When Mg at the W Σ3 (111) symmetric tilt GB with [1$\bar{1}$0] tilt axis (bcc) (most favorable interstitial site, 1 solute per 0.70 nm² of boundary) is calculated with r2SCAN (remark: this method missed its lab check), the segregation energy relative to a substitutional site in bulk W (negative = favorable segregation) is 0.45 eV.